Computed values

r2SCAN gives B trapped at a vacancy in iridium (Fm3̄m, No. 225) (B coordinated by 5 Ir) a closest B-Ir contact of 2.06 Å and a distance from B to the nearest ideal Ir lattice site (vacant) of 1.33 Å.